Computed values

Calculations on a (010) slab of monoclinic Cu2SiSe3 (Cc, monoclinic) (5.8 Å film) with HSE06 yield an ionization potential (IP) of 5.9 eV.
With PBEsol+DMFT, we obtain for a (100) slab of orthorhombic YVO3 (5.6 Å film) a largest paramagnetic-state d-shell local moment at long times of 1.905 μB and a largest instantaneous d-electron local moment of 2.137 μB.
With r2SCAN, we obtain for a (10-10) slab of trigonal Ru3Ir2Co (P-3m1, trigonal) (4.6 Å film) a D(E) averaged from about 0.2 eV below to about 0.2 eV above E_F of 1.223 states/eV per atom, a spin polarization around the Fermi energy of -7.05 % and a largest on-site spin moment of 2.042 μB.
Calculations on monoclinic YHOS (P21/m, monoclinic) with r2SCAN yield a volume per atom of 16 Å³/atom.
Calculations on a (110) slab of tetragonal YTi2Co3 (P4/mmm, tetragonal) (8.4 Å film) with r2SCAN yield a mean nearest-neighbour (NN) spacing of 2.473 angstrom, a film thickness t from the outermost nuclear positions of 7.386 angstrom and a minimum nearest-neighbour distance of 2.316 angstrom.
Calculations on the neutral La vacancy in cubic MgLaRh4 (F-43m, cubic) (24-atom cell, from the pure elements) with HSE06 (remark: doubtful: it includes the strain energy of another functional's geometry) yield a defect formation energy of 3.9 eV.
With LDA, we obtain for a (010) slab of orthorhombic Ti4In (Immm, orthorhombic) (3.9 Å film) (remark: doubtful: it includes the strain energy of another functional's geometry) an E_surf of 2.0 J/m2.
Calculations on the (10-10) surface of HfMoSi (P-62m) (18.2 Å film) with HSEsol yield a WF of 4.2 eV.
Calculations on Pt substituting for Ag in La6AuAg (C2/m) (1 in 4) with PBEsol yield an energy of substitution of -1.6 eV.
Calculations on a (110) slab of orthorhombic gallium(II) oxide (Imm2, orthorhombic) (5.8 Å film) with HSEsol yield a computed bandgap of 0.0 eV.
With HSE06, we obtain for the (110) surface of Ti3CuZn2 (P4/mmm) (7.8 Å film) (remark: doubtful: it includes the strain energy of another functional's geometry) an E_surf of 1.9 J/m2.
With PBEsol, we obtain for a neutral Al antisite on the La site in hexagonal LaInAl (P-6m2, hexagonal) (36-atom cell) (remark: doubtful: the cell's symmetry or starting geometry may have kept it from a lower structure) an average nearest-neighbor outward relaxation at the defect site of -0.148 angstrom and a greatest distance moved by any host atom of 0.440 angstrom.
Calculations on a (100) slab of tetragonal Sr2IrNiO6 (I4/m, tetragonal) (5.5 Å film) with LDA yield a D(E) averaged from about 0.2 eV below to about 0.2 eV above E_F of 0.642 states/eV per atom, a spin polarization around the Fermi energy of 15.93 % and a largest on-site spin moment of 0.785 μB.
Calculations on a neutral Bi-on-Mg antisite in MgBi2 (C2/m) (36-atom cell, Bi-rich) with HSE06 (remark: doubtful: it includes the strain energy of another functional's geometry) yield a defect formation energy of 0.6 eV.
Calculations on V substituting for Cu in chalcostibite CuSbS2 (Pnma) (1 in 8) with HSE06 (remark: doubtful: the moment doesn't fit the electron count, so bands are partly filled on this k-mesh) yield a computed max. energy gap near E_F of 0.243 eV, a computed E_LUMO − E_HOMO of 0.000 eV, a net μ_spin per cell of 2.999 μB and a largest on-site spin moment of 2.332 μB. Experiment gives undoped CuSbS2 (Pnma) a band gap of 1.5 eV (approximate).
Calculations on Sn substituting for Ti in TiS2 (I41/amd) (1 in 8) with HSE06 (remark: doubtful: it includes the strain energy of another functional's geometry) yield an energy of substitution of 3.6 eV.
With BLYP, we obtain for a Re substitutional on Nb in monoclinic indium orthoniobate (P2/c, monoclinic) (1 in 4) a net μ_spin per cell of 2 μB and a largest on-site spin moment of 1.254 μB.
Calculations on a N substitutional on O (next to 2 Ge) in melilite-type Ba2CuGe2O7 (1 in 28) with HISS (remark: doubtful) yield a computed max. energy gap near E_F of 2.836 eV.
Calculations on a neutral monovacancy (site 1 of 2) in dhcp aluminium (36-atom cell, from the pure elements) with MEAM (force field) yield a defect formation energy of 0.6 eV.
Calculations on a sheet of LaOAt (P4/nmm) (1 layer) with LAK yield a computed direct gap E_g,dir of 3.649 eV.
Calculations on Mn substituting for Ni in Ca2NiWO6 (P21/c) (1 in 4) with HSE06 yield a computed max. energy gap near E_F of 2.482 eV, a computed E_LUMO − E_HOMO of 2.482 eV, a net μ_spin per cell of 11 μB and a largest on-site spin moment of 4.351 μB.
Calculations on a (11-20) slab of rhombohedral InBiTe2 (R-3m, rhombohedral) (9.0 Å film) with HSE06 yield an ionization potential (IP) of 4.3 eV.
With r2SCAN, we obtain for a neutral Ga antisite on the P site in monoclinic ordered Ga0.5Al0.5P0.5Sb0.5 (P2/m, monoclinic) (32-atom cell) (remark: doubtful: the moment doesn't fit the electron count, so bands are partly filled on this k-mesh) a computed E_LUMO − E_HOMO of 0.000 eV.
With B3PW91, we obtain for Cs3RbAu2P2 (Pm) a computed max. energy gap near E_F of 1.771 eV and a computed E_LUMO − E_HOMO of 1.771 eV.
Calculations on a (110) slab of cubic MgRhSb (F-43m, cubic) (10.9 Å film) with r²SCAN+SOC yield a WF of 4.2 eV.
Calculations on a Fe substitutional on Rh in tetragonal RhCo2Ni3Al6 (P4mm, tetragonal) (1 in 4) with BEEF-vdW yield a D(E) averaged from about 0.4 eV below to about 0.4 eV above E_F of 0.465 states/eV per atom, a spin polarization around the Fermi energy of 5.70 % and a largest on-site spin moment of 0.234 μB.
Calculations on the neutral Zr vacancy (next to 2 Bi, 3 Ga and 10 Zr) in hexagonal Zr10Ga3Bi3 (P-62m, hexagonal) (32-atom cell, from the pure elements) with PBEsol yield a defect formation energy of 3.1 eV.
With r2SCAN, we obtain for a Zn substitutional on Ti in anatase titanium(IV) oxide (1 in 10) an a-axis lattice constant of 3.778 angstrom, a lattice constant c of 9.657 angstrom, a mean dopant–neighbour distance over the 6 closest atoms of 2.040 angstrom and a relative variation of the volume per atom of 0.777 %.
With HSEsol, we obtain for a (0001) slab of rhombohedral dibismuth triselenide (R-3c, rhombohedral) (13.0 Å film) an ionization potential (IP) of 5.2 eV.
With r2SCAN, we obtain for a Hg substitutional on Ga in orthorhombic lanthanum gallium oxide (Pnma, orthorhombic) (1 in 8) an energy of substitution of 6.8 eV.
Calculations on a (100) slab of orthorhombic Ag2SiSe3 (Cmc21, orthorhombic) (12.0 Å film) with LDA (remark: doubtful: it includes the strain energy of another functional's geometry) yield an E_surf of 0.2 J/m2.
With PBEsol, we obtain for triclinic MgZn5Ge3O12 (P1, triclinic) a computed bandgap of 2.3 eV.